Crystal	Space group	Case	Method	Remark	Result
monoclinic GaAlIn3P2As3	No. 6	-	hybrid DFT (HSE06)	-	calculated minimum vertical band gap 1.040 eV
triclinic C15H15N3O2	No. 2	at 1 GPa	HISS	-	calculated minimum vertical band gap 2.267 eV; orientationally averaged effective hole mass (harmonic average) 2.133 m₀
trigonal PtSnTiSe6	No. 156	-	MS1	doubtful: the gap is so narrow that the bands may be crossed or inverted	calculated minimum vertical band gap 0.326 eV
orthorhombic PtSeO4	No. 63	-	TASK	-	calculated minimum vertical band gap 0.467 eV